Simulation summary

We ran PBEsol on r²SCAN+rVV10 geometries on RP-phase Sr4Hf3O10 (0% biaxially strained (001) film, P21/c structure, axes as in the high-symmetry RP parent cell, a ≤ b) (remark: not checked against measurements; the Ruddlesden-Popper cell can't hold tilts that may lower it) and found that its average BEC of O along a is -2.68 e, its average Born dynamical charge of O along b is -2.68 e and its Born effective charge along c averaged over all O ions is -2.65 e. When C on O's site near the interface of amorphous HfO2 on amorphous InGaZnO4 (3.1 Å into the amorphous InGaZnO4 from interface 1) is calculated with HISS (remark: one site in one model; one charge is only metastable; the glass itself may hold the carrier; includes a wider rearrangement of the stack; its depth differs with its charge; the same calculation in HSE06 missed its lab check), the +4/+3 CTL referenced to the VBM of amorphous InGaZnO4 is 3.76 eV and the +2/-2 CTL referenced to the VBM of amorphous InGaZnO4 is 4.17 eV. When the reaction SiH2Cl2* → SiHCl2* + H* on Si-terminated C54-TiSi2(111) precovered with 10.3 CH3 per nm² (1.36 nm² cell) is calculated with RPBE//rev-vdW-DF2 (remark: the layer has a lower arrangement that the search missed; the surface itself rearranges; counts from the reactant's rearranged layer; may include a further rebuilding of the surface; the barrier may be too low, as DFT didn't follow the whole path), the apparent activation barrier, referenced to the gas-phase reactant is 2.60 eV. We ran DD-PBE0 on interstitial hydrogen in amorphous gallium zinc oxide (Ga:Zn = 1:1) (sample #5 (162 atoms), Fermi level at the CBM, relative to ½H2) (remark: a learned potential made the glass; the activation energy is too high, to judge by measurements) and found that its E_f + Em (lowest formation energy, long-range migration barrier), q = +1 is 1.25 eV.